## orthorhombic GeIr3Y4 (Pmm2)
r2SCAN with spin-orbit coupling results
mean spin splitting at the Fermi level in r2SCAN: 82 meV

## Y2CuGaGe2 (Pmm2)
r2SCAN with spin-orbit coupling results
mean spin splitting at the Fermi level in r2SCAN: 8 meV

## Hf4Zr4N5 (Pmm2)
r2SCAN with spin-orbit coupling results
mean spin splitting at the Fermi level in r2SCAN: 24 meV

## orthorhombic Au4Y3Zn2 (Imm2)
r2SCAN with spin-orbit coupling results
mean spin splitting at the Fermi level in r2SCAN: 58 meV

## orthorhombic Au2Mg3Sc (Pmc2_1)
r2SCAN with spin-orbit coupling results
mean spin splitting at the Fermi level in r2SCAN: 55 meV